{"compound": "amorphous Ga-Zn mixed oxide with a molar Ga-to-Zn ratio of 5:1", "system": "Ga atom (bonded to 4 O at 1.84 to 1.87 Å), defect-free, quenched sample 8", "method": "r²SCAN with semicore states", "remark": "such values missed their lab check; a learned potential made the glass", "⁷¹Ga quadrupolar coupling constant C_Q [MHz]": 18.1}